Compound & Space group & Method & Remark & Result \\
\hline
Ca$_{2}$YPt$_{4}$Ge$_{3}$ & P-4m2 & DFT (r2SCAN) & - & electrons per atom (filled shells, Ge 4p) 3.1; band centre from the Fermi level (filled shells, Ge 4p) -3.66 eV \\
BaSmFe$_{2}$O$_{5}$ & P4/mmm & r2SCAN+U & - & elastic constant (C11) 276 GPa; elastic constant (C12) 159 GPa; elastic constant (C13) 73.1 GPa; elastic constant (C33) 202 GPa; elastic constant (C44) 68.1 GPa; elastic constant (C66) 127 GPa \\
CaCuScTe$_{3}$ & Pnma & r2SCAN+rVV10 & - & calculated band gap 0.50 eV \\
RbKHfS$_{3}$ & C2/c & r2SCAN+rVV10 & - & band centre from the valence band top (filled shells, S 3p) -1.66 eV \\
MgCd$_{5}$Cl$_{12}$ & C2/m & r2SCAN+rVV10 & - & hole mass (at 5° from the normal to the ab plane) 6.0 m_e; hole mass (at 5° from a) 8.3 m_e; hole mass (along b) 8.6 m_e \\
BaY$_{2}$Te$_{4}$ & Cmcm & r2SCAN+rVV10 & - & hole mass (along c) 0.41 m_e; hole mass (along b) 1.0 m_e; hole mass (along a) 1.1 m_e \\
BaHf2N3 & Immm & DFT (r2SCAN) & - & quadrupole coupling size (Hf) 523 MHz; highest NQR line (Hf) 112 MHz \\
PbInTiBr$_{6}$ & P1 & r2SCAN+U+rVV10 & - & mean electron effective mass 6.80 electron masses \\
Dy$_{2}$Pd$_{2}$Pb & P4/mbm & DFT (r2SCAN) & metallic, and in good metals electrons carry most of the heat & electronic thermal conductivity by Wiedemann Franz at 300 K 27 W/(m K); bulk over shear modulus 2.83; longitudinal sound speed 3.48 km/s; transverse sound speed 1.71 km/s; mean sound speed 1.92 km/s; Debye temperature 203 K; minimum lattice thermal conductivity 0.49 W/(m K) \\
K$_{2}$NaIrH$_{6}$ & Fm-3m & DFT (r2SCAN) & - & energy above hull 4 meV/atom; cohesive energy 2.86 eV/atom; density 3.85 g/cm³; formation energy with spin-orbit coupling -0.463 eV/atom \\
SrY$_{4}$Al$_{5}$ & P4/mmm & DFT (r2SCAN) & - & states at the Fermi level per eV per atom of its element (Sr 4d) 0.46; states at the Fermi level per eV per atom of its element (Y 4d) 0.52; states at the Fermi level per eV per atom of its element (Al 3p) 0.21 \\
Sr$_{2}$MgAu$_{3}$Zn$_{4}$ & P-4m2 & DFT (r2SCAN) & - & formation energy -0.49 eV per atom \\
BiCuS2 & Pnma & r2SCAN+rVV10 shifted to the HSE06 gap & - & refractive index at 589 nm (along a) 4.74; refractive index at 589 nm (along b) 4.08; refractive index at 589 nm (along c) 4.81 \\
HfAu6Zn6 & P6/mmm & DFT (r2SCAN) & - & quadrupole coupling size (Zn) 5.98 MHz; highest NQR line (Zn) 1.76 MHz \\
Cs$_{2}$RbCd$_{2}$Cl$_{7}$ & I4/mmm & r2SCAN+rVV10 & - & formation energy -1.93 eV per atom \\
Fr2LiIr(CN)6 & Fm-3m & DFT (r2SCAN) & - & mean electron effective mass 0.51 electron masses \\
TaCuZn$_{2}$ & P4mm & DFT (r2SCAN) & - & states at the Fermi level per eV per atom of its element (Ta 5d) 0.92; states at the Fermi level per eV per atom of its element (Cu 3d) 0.12; states at the Fermi level per eV per atom of its element (Zn 3d) 0.011 \\
Ba$_{3}$ScAs$_{3}$ & P2$_{1}$/c & r2SCAN+rVV10 & - & band centre from the valence band top (filled shells, As 4p) -0.88 eV \\
GeI2 & P63mc & r2SCAN+rVV10 shifted to the HSE06 gap & - & refractive index at 589 nm (across c) 3.18; refractive index at 589 nm (along c) 2.95 \\
triclinic C₁₃H₁₂AgN₃S₂ & P1̄, triclinic & r2SCAN+rVV10 & - & elastic constant (C11) 23.5 GPa; elastic constant (C12) 13.0 GPa; elastic constant (C13) 9.6 GPa; elastic constant (C22) 23.7 GPa; elastic constant (C23) 8.9 GPa; elastic constant (C33) 20.1 GPa \\
K$_{2}$ZnPo$_{2}$ & Ibam & r2SCAN+rVV10 & - & electron density of states mass 0.17 m_e; effective density of conduction states at 300 K 1.7e+18 per cm³; distance to the next conduction band 0.82 eV; hole mass 1.6 m_e; hole density of states mass 2.0 m_e; effective density of valence states at 300 K 7.3e+19 per cm³ \\
C$_{14}$H$_{12}$N$_{4}$O$_{4}$ & Pc & r2SCAN+rVV10 & - & volume 9.9 Å³ per atom \\
Cs$_{7}$Au$_{4}$At & Cm & DFT (r2SCAN) & - & field gradient Vzz (At) -6.72 ×10²¹ V/m²; field gradient's asymmetry (At) 0.49 \\
Mn2GaCrO6 & P1 & r2SCAN+U shifted to the HSE06 gap & - & refractive index at long wavelengths 2.33; electronic permittivity 5.41; refractive index at 589 nm 2.55; birefringence at long wavelengths 0.235; birefringence at 589 nm 0.405; onset of direct absorption at 1 per μm 2.59 eV \\